Computed values

Formula  Symmetry  Case  Method  Calculated Eg (direct) [eV]
monoclinic SnZnO2  Pm  (010) surface plane, film 8.5 angstroms in thickness  HSE03  1.863